Simulation summary

Ag2TeSe4 [No. 55]
functional: r2SCAN+rVV10
selenium 4p occupation number per atom: 4.4
occupied Se 4p band center relative to the Fermi level: -3.38 eV

Ce3FeInS7 [No. 173]
functional: r2SCAN meta-GGA
cerium 5d occupation number per atom: 1.7
cerium 4f occupation number per atom: 1.2
barycentre of the filled part of the Ce 4f band referenced to the valence band edge Ev: -0.37 eV
iron 3d occupation number per atom: 6.4
barycentre of the filled part of the Fe 3d band referenced to the valence band edge Ev: -3.49 eV
indium 5s occupation number per atom: 0.9

Rb2Tl2PbBr6 [C2/m]
functional: r2SCAN+rVV10
rubidium 4p occupation number per atom: 6.0
barycentre of the filled part of the Rb 4p band referenced to the valence band edge Ev: -9.73 eV
thallium 6s occupation number per atom: 2.0
barycentre of the filled part of the Tl 6s band referenced to the valence band edge Ev: -3.59 eV
thallium 6p occupation number per atom: 0.8
lead 6s occupation number per atom: 2.0

LaY2Pt [No. 63]
functional: r2SCAN meta-GGA
lanthanum 5d occupation number per atom: 2.4
occupied La 5d band center relative to the Fermi level: -1.43 eV
lanthanum 4f occupation number per atom: 0.1
occupied La 4f band center relative to the Fermi level: -1.46 eV
yttrium 4d occupation number per atom: 1.9
occupied Y 4d band center relative to the Fermi level: -1.60 eV